Simulation summary

- Ca5Au4Ge (P4/mmm): r2SCAN+SOC (remark: doubtful: it includes the strain energy of another functional's geometry) formation energy -0.78 eV/atom
- WZnS$_4$ (C2/c, #15): r2SCAN+rVV10 formation energy -0.53 eV/atom
- Cu$_2$YO$_4$ (I4$_1$/a, #88): r2SCAN formation energy -1.94 eV/atom
- ReMoTaS$_6$ (Cm, #8): BEEF-vdW formation energy -0.89 eV/atom
- Al$_2$Ta$_3$C (P4$_1$32, #213): MS-B86bl formation energy -0.45 eV/atom
- PdCo$_4$ (R$\bar{3}$m, #166): HSE06 (remark: doubtful: it includes the strain energy of another functional's geometry) formation energy -0.05 eV/atom
- Pt$_4$S$_3$Se$_5$ (Pm, #6): vdW-DF-cx (remark: doubtful: it includes the strain energy of another functional's geometry) formation energy -0.38 eV/atom
- Y$_2$PTe (R3m, #160): r2SCAN+SOC formation energy -1.78 eV/atom